Simulation summary

formula & system & theory & remark & cation layer 1–2 spacing (surface layer = 1, avg. of both sides) [Å] & cation layer 2–3 spacing (surface layer = 1, avg. of both sides) [Å] \\
\hline
a free-standing (111) film of 5 cation layers cut from monoclinic (P21/c) ZrO2 & at +1.5% biaxial strain, bare & r²SCAN+rVV10 & not checked against measurements & 2.792 & 2.808 \\